SrPb2Te3 (P-3m1) | HSE06 (remark: doubtful: it includes the strain energy of another functional's geometry) | formation enthalpy -0.9 eV atom⁻¹
Al4ZrGeO10 (Amm2) | HSE06 | calculated minimum vertical band gap 5.846 eV